First-principles data

Q: What does r2SCAN meta-GGA give for a freestanding NW (wire axis ∥ [10-10], D = 0.74 nm) of Cu2Al3 [P-3m1] (21-atom Al13Cu8 repeat unit, axial transport at 300 K) (remark: not checked against measurements; partly reconstructed from the ideal cut)?
A: The ballistic conductance is 2.92 G₀, the specific ballistic conductance Gb/A is 0.528 ×10¹⁵ S/m², the ballistic conductance per unit area normalised by its bulk value is 0.945 and the CRTA conductivity divided by the bulk value at identical τ is 0.438.